Crystal	Space group	System	Method	net spin magnetization integrated over the cell [μ_B]	Maximum spin magnetic moment on a single atom [μ_B]
orthorhombic Mg₂HgZnO₄ (magnesium mercury zinc oxide)	Amm2, no. 38	neutral point defect V_Mg, supercell of 32 atoms	DFT-r2SCAN	2	0.332